Calculated properties

## Cu2ZnSiSSe3 (space group #8), (001)-plane biaxial strain: -0.8%
HSE results
remark: without LO-TO splitting
top zone-centre optical mode: 476 cm^-1

## SnPtS2Se2 (space group C2/m), +0.8% uniaxial strain along [001]
optB88-vdW results
theoretical band gap Eg: 0.3 eV

## HfTaSi2C4 (space group #156)
MACE-MPA-0 (machine-learned potential) results
bulk modulus: 172 GPa

## Bi4S3O4 (space group #38)
SCAN+rVV10 results
remark: doubtful: it includes the strain energy of another functional's geometry
ΔEf: -0.9 eV per atom